Calculated properties

Compound	System	Theory	Remark	Lowest harmonic frequency in the band [cm^-1]	Highest harmonic frequency in the band [cm^-1]
α-cristobalite SiO2(101) with 4.9 single silanols per nm²	band of the antisymmetric C-H stretch of CH3 bonded to In (4 modes per cell) at the reacting site after the step O-SiMe3* + InMe3 → O-InMe2* + SiMe4 (earlier: SiMe3(NMe2) binds at O-H and loses NMe2 as HNMe2), 1.6 nm² cell	r2SCAN+rVV10	such values missed their lab check in r2SCAN+rVV10; the product may have lower forms	3127	3138